Calculations on Sr₃GdSb₃ (space group No. 9) with r2SCAN+rVV10 yield an absolute local spin moment on Gd including SOC of 7.06 μB.
Calculations on Fr2OsBrClF4 (space group Fmm2) with DFT-r2SCAN yield an absolute local spin moment on Os including SOC of 0.93 μB.